Calculated properties

## SrZn<sub>3</sub>ZrN<sub>4</sub> (space group P4<sub>2</sub>/m)
HSE06 results
calculated band gap E<sub>g</sub>: 2.78 eV

## Y<sub>3</sub>Co (space group Pnma)
r²SCAN results
largest local moment: 0.99 Bohr magnetons
J<sub>s</sub>: 0.00 T
magnitude of the spin polarisation P at the Fermi energy: 0.0 %
ferromagnetic stabilization energy relative to the lowest competing magnetic order: -19 meV per magnetic atom

## Cr3TiN4 (space group Pm-3m)
r²SCAN results
bulk modulus B: 273 GPa

## Ta2Si2CN4 (space group P-3m1)
r2SCAN+rVV10 results
plasma energy (minimum over polarisation directions): 0.27 eV
solar absorptance of a flat surface: 52 %
−ε<sub>1</sub>/ε<sub>2</sub> at 633 nm: 0.00
power reflection coefficient at 633 nm: 24 %

## SmVO<sub>4</sub> (space group P2<sub>1</sub>/c), temperature: 300
r²SCAN results
largest eigenvalue of κ<sub>lat</sub> (r2SCAN, phonon BTE, T = 300 K): 2.57 W/(m·K)
Tr(κ<sub>L</sub>)/3 of the isotopically pure material at 300 K (BTE, r2SCAN functional): 2.33 W/(m·K)
four-phonon scattering rate of heat-carrying phonons normalized to their total rate at 300 K (Boltzmann equation, r2SCAN functional): 9 %
phonon mean free path at 50% cumulative lattice thermal conductivity at 300 K (BTE, r2SCAN): 11.0 nm

## YCu<sub>2</sub>Si<sub>2</sub> (space group I4/mmm)
r2SCAN+rVV10 results
E<sub>f</sub>: -0.65 eV atom⁻¹

## VO<sub>2</sub>F (space group Pnma)
r2SCAN+rVV10 results
cell volume per atom: 11.8 Å³/atom

## Ca2ThS3 (space group P-3m1)
PBEsol results
mass density: 5.09 g/cm³
N(E<sub>F</sub>): 0.35 per eV per atom

## SrSnS<sub>3</sub> (space group Pnma)
HSE06+D3 results
cell volume per atom: 21.6 Å³/atom

## Ca<sub>2</sub>NiCd (space group Cmcm)
r²SCAN results
E<sub>f</sub>: -0.08 eV atom⁻¹

## PbGeBr<sub>2</sub>Cl<sub>2</sub> (space group P1)
rev-vdW-DF2 results
E<sub>f</sub>: -0.92 eV atom⁻¹

## NaPo (space group P4/mmm)
r2SCAN+rVV10 results
mass density: 6.44 g/cm³
energy relative to competing phases: 55 meV atom⁻¹
crystal binding energy relative to isolated atoms: 2.46 eV atom⁻¹
N(E<sub>F</sub>): 0.35 per eV per atom